monoclinic ZrO2, Se_{O} center, charge +3, spin 1/2, on the O site with 3 Zr at a mean 2.09 Å, about C1 symmetry, nucleus: Zr with 7 O at 2.03 to 2.30 Å and 1 Se at 3.54 Å, 3.54 Å from the atom with the most spin; r²SCAN on HSE06 geometries (remark: this charge is never the stable one; the isotropic part lacks core polarization; in a test radical the isotropic part was over 25% off the all-electron value); axial ⁹¹Zr hyperfine coupling b (A∥ = a + 2b) -1.42 MHz
HfZrO4 in Pc, Si on Hf's site next to W on Hf's site, polar orthorhombic phase, Hf and Zr in alternate (001) planes, charge -1, spin 3/2, about C1 symmetry, nucleus: Zr with 7 O at 2.05 to 2.28 Å, 3.42 Å from the atom with the most spin; HSE06 (remark: hardly checked against measurements for such a metal; the isotropic part lacks core polarization); axial ⁹¹Zr hyperfine coupling b (A∥ = a + 2b) -0.29 MHz